Computed values

We ran PBEsol on IrCu3 (C2/m) (-1% biaxial strain in the (001) plane) and found that its DOS within ~0.2 eV of EF is 0.683 states/eV per atom, its mean carrier speed at the Fermi energy is 3.785 10⁵ m/s, its E_strain is 1.924 meV atom⁻¹ and its mean in-plane stress σ∥ (positive = tensile) is -2.372 GPa.
When SnCoIrMn (F-43m, cubic) is calculated with r²SCAN, the DOS within ~0.2 eV of EF is 0.273 states/eV per atom, the mean carrier speed at the Fermi energy is 6.500 10⁵ m/s, the spin polarisation of the electronic states near the Fermi level is 58.86 % and the maximum local spin moment is 3.651 μ_B.
When CoLaSi (P4/nmm, tetragonal) is calculated with TM, the DOS within ~0.2 eV of EF is 0.476 states/eV per atom, the spin polarisation of the electronic states near the Fermi level is 36.84 % and the maximum local spin moment is 0.441 μ_B.
We ran HSE06 on ZrYN2 (P4/mmm, tetragonal) and found that its DOS within ~0.2 eV of EF is 0.174 states/eV per atom and its mean carrier speed at the Fermi energy is 10.93 10⁵ m/s.
We ran r²SCAN on Ru3Cr (Pm-3m, cubic) (+0.8% strain applied along the [001] axis) and found that its DOS within ~0.2 eV of EF is 1.014 states/eV per atom, its mean carrier speed at the Fermi energy is 4.630 10⁵ m/s, its E_strain is 0.778 meV atom⁻¹ and its applied uniaxial stress (σ > 0 for tension) is 2.361 GPa.
When CuFeZr3 (Fmmm, orthorhombic) is calculated with LDA, the DOS within ~0.2 eV of EF is 1.026 states/eV per atom.
We ran HSE06 on AlZnTi (P6_3/mmc, hexagonal) (remark: doubtful) and found that its DOS within ~0.2 eV of EF is 0.207 states/eV per atom.
When PdCd (Pm-3m) is calculated with PBEsol+SOC, the DOS within ~0.2 eV of EF is 0.407 states/eV per atom.
We ran r²SCAN on Zn2Ni2NbTi (P-3m1, trigonal) and found that its DOS within ~0.2 eV of EF is 0.455 states/eV per atom.
We ran r²SCAN on In3Ir2Co (P-3m1, trigonal) and found that its DOS within ~0.2 eV of EF is 0.364 states/eV per atom, its spin polarisation of the electronic states near the Fermi level is 26.90 % and its maximum local spin moment is 1.585 μ_B.
We ran LDA+SOC on AlB2-type YSi2 (+1% strain applied along the [0001] axis) and found that its DOS within ~0.2 eV of EF is 0.583 states/eV per atom and its mean carrier speed at the Fermi energy is 6.997 10⁵ m/s.
When Li2ScMnSe4 (P2/m) is calculated with PBEsol, the DOS within ~0.2 eV of EF is 0.218 states/eV per atom, the spin polarisation of the electronic states near the Fermi level is 97.22 % and the maximum local spin moment is 3.630 μ_B.